Computed values

(101) surface of α-cristobalite SiO$_2$ bearing 2.4 trimethylsiloxy and 2.4 OH groups per nm², etch step (*O)Si(CH3)3 + HCl(g) → *OH + SiCl(CH3)3(g) (HCl breaking the last Si-O back bond), periodic surface cell, 1.63 nm² in area
functional: transition-state theory on r2SCAN+rVV10
remark: this method missed its lab check on barriers
base-10 logarithm of the forward rate per unoccupied site in s⁻¹, from the gas at 1 Torr, 25 °C: -20.6
base-10 logarithm of the forward rate per unoccupied site in s⁻¹, from the gas at 1 Torr, 250 °C: -10.9
base-10 logarithm of the forward rate per unoccupied site in s⁻¹, from the gas at 1 Torr, 600 °C: -5.7
log10(k/s⁻¹) from the adsorbed state at 25 °C: -18.2
log10(k/s⁻¹) from the adsorbed state at 250 °C: -5.3
log10(k/s⁻¹) from the adsorbed state at 600 °C: 1.5